Computed values

Calculations on an Au-for-Sb substitution in Sb2Se2Te [R-3m] (1 in 26) with DFT-HSE06 (remark: doubtful: it includes the strain energy of another functional's geometry) yield a substitutional energy of 1.4 eV.
With DFT-HSE06, we obtain for an Y-for-Ba substitution (site 2 of 2) in nine-layer rhombohedral barium ruthenate (1 in 6) (remark: doubtful: the cell isn't fully relaxed) a substitutional energy of -1.4 eV.